DFT-HSE06 run on ordered Hf0.5Zr0.5O2 [Pc], Al substituting for Zr neighboring W substituting for Hf (Al_Zr–W_Hf), alloy in an ordered configuration (remark: some electrons of Al_Zr–W_Hf(-4) may be the host's own) finished: spin magnetic moment in the -4 charge state = 1 μ_B
DFT-HSE06 run on baddeleyite-type HfO2, Al substituting for Hf neighboring Ti substituting for Hf (Al_Hf–Ti_Hf) finished: spin magnetic moment in the 0 charge state = 1 μ_B, spin magnetic moment in the -1 charge state = 0 μ_B, spin magnetic moment in the -2 charge state = 1 μ_B, spin magnetic moment in the -3 charge state = 2 μ_B
DFT-HSE06 run on rutile GeO2, N substituting for O neighboring Si substituting for Ge (N_O–Si_Ge) (remark: N_O–Si_Ge(+5) may not be converged) finished: spin magnetic moment in the +5 charge state = 0 μ_B
DFT-HSE06 run on HfSiO4 [I4_1/amd], Ti substituting for Hf neighboring a Si vacancy defect (Ti_Hf–Vac_Si) (remark: the host may rearrange around Ti_Hf–v_Si(+1); a lower state of Ti_Hf–v_Si(+1) may be missing; Ti_Hf–v_Si can rearrange into a lower defect) finished: spin magnetic moment in the +1 charge state = 1 μ_B
DFT-HSE06 run on wurtzite AlN, Si substituting for Al neighboring Zr substituting for Al (Si_Al–Zr_Al) (remark: the host may rearrange around Si_Al–Zr_Al(-1)) finished: spin magnetic moment in the -1 charge state = 1 μ_B
DFT-HSE06 run on wurtzite GaN [P63mc], Be on Ga's site next to Li on Ga's site finished: spin magnetic moment in the -2 charge state = 1 μ_B, spin magnetic moment in the -3 charge state = 0 μ_B
DFT-HSE06 run on hexagonal La2O3 [P-3m1], Si on La's site next to Zr on La's site (remark: the host may rearrange around Si_La–Zr_La(+3)) finished: spin magnetic moment in the +3 charge state = 1 μ_B
DFT-HSE06 run on bixbyite In2O3, F substituting for O neighboring an In vacancy defect (F_O–Vac_In) finished: spin magnetic moment in the -2 charge state = 0 μ_B
DFT-HSE06 run on monoclinic Ga2O3, Ga vacancy defect neighboring the H interstitial (Vac_Ga–H_i) (remark: v_Ga–H_i(+2) can rearrange into a lower defect; the host may rearrange around v_Ga–H_i(+2); v_Ga–H_i can rearrange into a lower defect) finished: spin magnetic moment in the +2 charge state = 2 μ_B
DFT-HSE06 run on diamond cubic Si [Fd-3m], C on Si's site next to interstitial Cu finished: spin magnetic moment in the +1 charge state = 0 μ_B
DFT-HSE06 run on 4H-SiC, P substituting for C neighboring vanadium substituting for Si finished: spin magnetic moment in the +2 charge state = 0 μ_B, spin magnetic moment in the +1 charge state = 1 μ_B, spin magnetic moment in the 0 charge state = 2 μ_B
DFT-HSE06 run on diamond (C), Ge substitutional neighboring an O substitutional (Ge_C–O_C) finished: spin magnetic moment in the +2 charge state = 0 μ_B, spin magnetic moment in the +1 charge state = 1 μ_B, spin magnetic moment in the 0 charge state = 0 μ_B, spin magnetic moment in the -1 charge state = 1 μ_B, spin magnetic moment in the -2 charge state = 0 μ_B